{"compound": "Ga4Bi3SbS8", "space_group": "No. 166", "method": "DFT-LDA", "remark": "doubtful: it includes the strain energy of another functional's geometry", "excess enthalpy over a mechanical mixture of R-3m GaBiS2 and R-3m GaSbS2 [meV/atom]": -0.714}